Calculated properties

Calculations on Zr4SiN5 (R-3m) with r²SCAN yield a calculated bandgap of 0.00 eV. As measured, unstrained Cu2ZnGeSe4 (phase not stated) has a band gap of 1.6 eV (direct). Calculations on stannite Cu2ZnGeSe4 (I-42m) (uniaxial ε_[110] = +3%, ε⊥ = 0) with HSE06 yield a calculated bandgap of 0.73 eV. Calculations on C4H6N6Se3 (C2/c) with r²SCANh yield a calculated bandgap of 2.05 eV. Experimentally, unstrained V2O5 (Pmmn) has a band gap of 2.23 eV. With LDA, we obtain for V2O5 (Pbam) (cell parameters taken from Ta2O5) a calculated bandgap of 0.67 eV. With GW (G0W0 from r²SCAN), we obtain for Sr2FeAsO6 (I4/m) (spins alternating (110) planes) (remark: doubtful: differences from other cells or methods may come from unequal k-meshes, smearings or other settings) a calculated bandgap of 2.82 eV. With HSE06+D3(BJ), we obtain for VMo3S7Se (Cm) (-1% [001] uniaxial strain) a calculated bandgap of 0.00 eV. With LDA, we obtain for C4H6N4O4 (R-3) (at 2 GPa) a calculated bandgap of 2.71 eV. Calculations on ScSbSe3 (P21/m) with r²SCAN+D3(BJ) yield a calculated bandgap of 0.80 eV.